Calculated properties

Compound & Case & Functional & Remark & Harmonic frequency ω [cm^-1] \\
\hline
α-cristobalite SiO$_{2}$(101) surface with 4.9 single silanol groups per nm² & band of the O-H stretch of weakly hydrogen-bonded OH bonded to Si (the lower in wavenumber of 2 such; one mode per cell) at the reacting site before the step Ga-O-H* + HfCl4 → Ga-O-HfCl3* + HCl (earlier: GaMe3 binds at O-H and loses Me as CH4, then H2O replaces the grafted group's Me with OH, releasing CH4 (twice)), 1.6 nm² per periodic cell & rev-vdW-DF2 & such values missed their lab check in r2SCAN+rVV10 & 3553 \\